| crystal | theory | remark | rate per path of descending the step by a hop (25 °C) [s⁻¹] | rate per path of descending the step by a hop (100 °C) [s⁻¹] | rate per path of descending the step by a hop (250 °C) [s⁻¹] | rate per path of descending the step by a hop (400 °C) [s⁻¹] |
|---|---|---|---|---|---|---|
| lone Mn adatom at a step of Rh(100) whose edge runs along a close-packed row | transition-state theory on RPBE with PBEsol's prefactor | the same calculation in r2SCAN+rVV10 missed its lab check on barriers | 0.00097 | 1.3 | 5000 | 480000 |
| adsorbed Hf monomer at a type-B step (triangular microfacet) on Pt(111) | transition-state theory on PBEsol | the same calculation in r2SCAN+rVV10 missed its lab check on barriers; the adatom is metastable, as it's lower once it enters or rearranges the surface | 0.24 | 94 | 83000 | 3.6e+06 |
| a single Fe adatom at an A step (with a square microfacet) of Au(111) | transition-state theory on PBEsol with r²SCAN+rVV10's prefactor | the same calculation in r2SCAN+rVV10 missed its lab check on barriers; the adatom is metastable, as it's lower once it enters or rearranges the surface | 610 | 55000 | 9.4e+06 | 1.6e+08 |